Computed values

crystal, functional, remark, density [g/cm3], E-modulus [GPa], mean cationic coordination number ⟨CN⟩, average bond length [Å], formation energy [eV/atom]
a-Hf0.5Ta0.26Nb0.24O2.25, r2SCAN+rVV10, a learned potential made the glass, 7.643, 110, 6.05, 2.044, -3.30